Simulation summary

At the r2SCAN level, Sc2Pd4ZnIn (C2) shows a volume of 16.7 Å³/atom.